formula; symmetry; theory; remark; E − E(P21/c) [meV atom⁻¹]
anatase HfO2; I4_1/amd, no. 141; MS2; doubtful: it includes the strain energy of another functional's geometry; 31.70